When a vacant beryllium site (VBe) in Cd$_3$BeS$_4$ [#121] is calculated with r2SCAN with HSE06 band edges (remark: further charges may be stable), the number of unpaired spins in charge state +2 is 0.00, the number of unpaired spins in charge state 0 is 0.00, the number of unpaired spins in charge state -1 is 1 and the number of unpaired spins in charge state -2 is 0.00.
When Ga on Si's site next to Se on Si's site in diamond cubic Si [Fd-3m] is calculated with r²SCAN (remark: at or just beyond a band edge in HSE06), the (0/−1) acceptor level above the valence band is 0.90 eV.
When boron incorporated on the silicon sublattice (BSi) in SiO$_2$ (silicon(IV) oxide) [#9] (on the 4a site, fractional coordinates 0, 0.13, 0) is calculated with r2SCAN with HSE06 band edges (remark: further charges may be stable), the number of unpaired spins in charge state 0 is 1 and the number of unpaired spins in charge state -1 is 0.00.
We ran r2SCAN+rVV10 with HSE06 band edges on antisite cadmium on the gallium sublattice (CdGa) in AgCd$_2$GaSe$_4$ [#121] and found that its (0/−1) acceptor level above the valence band is 0.10 eV and its (0/−1) acceptor level below the conduction band is 1.35 eV.
When fluorine incorporated on the selenium sublattice (FSe) in orthorhombic stannous selenide [#62] is calculated with r2SCAN+rVV10 with HSE06 band edges (remark: further charges may be stable), the (+1/−1) transition level above the valence band is 0.97 eV and the (+1/−1) transition level below the conduction band is 0.08 eV.
We ran r²SCAN on the (100) surface of ScIrGe [Pnma] (ending in Sc over Ir) and found that its workfunction is 2.89 eV.
When a configurationally random alloy of B$_{0.75}$Ga$_{0.25}$N [#194] is calculated with r2SCAN+rVV10 (remark: The cell didn't keep the structure that is given, since its atoms moved up to 1.3 Å from their sites, so its values are those of a distorted form), the formation energy is -0.98 eV per atom.
We ran r2SCAN with HSE06 band edges on fluorine incorporated on the selenium sublattice (FSe) in Mg$_6$Se$_5$S [#12] (4g position, fractional coordinates 0, 0.33, 0, growth environment where the defect forms most readily) and found that its defect formation enthalpy with the Fermi energy at midgap is 0.28 eV.
When antisite zinc on the rhodium sublattice (ZnRh) in ZnRh$_2$Se$_4$ [#227] (optimal growth conditions for forming the defect) is calculated with r2SCAN with HSE06 band edges (remark: further charges may be stable), the defect formation enthalpy with the Fermi energy at midgap is 0.94 eV.
We ran r2SCAN+rVV10 on the (100) surface of Ba2SnS4 [Ama2] (ending in half a plane of Ba over S) and found that its outward relaxation of surface Ba atoms relative to the slab center is -0.28 Å.
We ran r2SCAN with HSE06 band edges on a native calcium interstitial (Ca$_{i}$) in SrCa$_5$S$_6$ [#12] (remark: further charges may be stable) and found that its (+2/+1) double donor level above the valence band is 3.23 eV, its (+2/+1) double donor level below the conduction band is 0.19 eV, its (+1/0) donor level above the valence band is 3.38 eV and its (+1/0) donor level below the conduction band is 0.05 eV.
We ran r²SCAN on the Ag_Ge + Ge_Ag antisite pair in Ag$_6$GeO$_4$(SO$_4$) [#141] (charge: 0) and found that its E$_f$ (close antisite pair) is 4.63 eV.